DFT results

At the HSE06 hybrid DFT level, In3Sb2As (space group I4/mmm, No. 139) (+0.8% uniaxial deformation along [110]) shows a DOS within ~0.2 eV of EF of 0.487 states/eV per atom. At the WC level, InAl3N3As (space group Cm, No. 8) shows a DOS within ~0.2 eV of EF of 0.180 states/eV per atom. At the HSE06 hybrid DFT level, TaVMo (space group Imma, No. 74) (shear strain of +3.6% between the [010] and [001] directions) shows a DOS within ~0.2 eV of EF of 0.359 states/eV per atom, a strain energy per atom of 5.713 meV atom⁻¹ and a shear stress of 3.233 GPa. According to DFT (PBEsol), LaAu4Sn (space group F-43m, No. 216) has a DOS within ~0.2 eV of EF of 0.375 states/eV per atom. According to r2SCAN+SOC, Ag7Mg (space group Fmmm, No. 69) has a DOS within ~0.2 eV of EF of 0.266 states/eV per atom. According to HSE06 hybrid DFT, CaAuBi (space group P6_3mc, No. 186) (biaxially strained by +1.5% in the (0001) plane) has a DOS within ~0.2 eV of EF of 0.042 states/eV per atom. At the DFT (PBEsol) level, CoSc2O (space group R-3m) (-2% uniaxial strain along [0001]) shows a DOS within ~0.2 eV of EF of 0.660 states/eV per atom, a mean Fermi velocity ⟨vF⟩ of 3.283 10⁵ m/s, a strain energy per atom of 3.160 meV atom⁻¹ and a σ (uniaxial, tension positive) of -4.180 GPa. According to DFT (PBEsol), PtNi4Al5 (space group P4/m) (-2% biaxial strain in the (001) plane) has a DOS within ~0.2 eV of EF of 0.406 states/eV per atom, a strain energy per atom of 3.775 meV atom⁻¹ and an average in-plane stress (tensile positive) of -2.202 GPa.